Calculated properties

WO(C2H4)F3 adsorbed on W(110) by rev-vdW-DF2 => shortest W-W bond length at the adsorbate/surface interface 2.65 Å, shortest C-W distance (adsorbate C, surface W) 2.28 Å, shortest H-W distance (adsorbate H, surface W) 2.06 Å, shortest F-W distance (adsorbate F, surface W) 2.08 Å, shortest O-W distance (adsorbate O, surface W) 2.01 Å, tungsten–carbon bond length in the adsorbate 2.25 Å